Computed values

## hydroxylated (0001) slab of wurtzite ZnO (bridging OH: 5.6 nm⁻²), surface Zn atom (bonded to 3 O, and to N of the adsorbate; 1.1 Å below the adsorbate-free surface's top heavy atom) beside the adsorbed product of the step O-Sn(NMe2)3* + H2O → O-Sn(NMe2)2(OH)* + HNMe2 (earlier: Sn(NMe2)4 binds at O-H and loses NMe2 as HNMe2), coverage 0.92 per nm²
r2SCAN ΔSCF on r2SCAN+rVV10 geometries results
remark: its lab check passed, but had no case like this; the slab has an unscreened polarization field; the slab's own field lowers the top's lines by roughly 0.2 eV against the substrate's; the product may have lower forms
Zn 2p3/2 relative binding energy (substrate line set to zero): 0.27 eV
Zn 2p3/2 CLS in the initial-state approximation, relative to the substrate peak: 0.25 eV